Simulation summary

formula; space group; case; method; mean NN distance [angstrom]; height difference between the highest and lowest nuclei in the film [angstrom]; shortest nearest-neighbor distance [angstrom]
Ta-Co-Cu-Al compound TaCoCuAl; #99; (110)-oriented surface, 6.0 Å film; r2SCAN meta-GGA; 2.433; 4.357; 2.338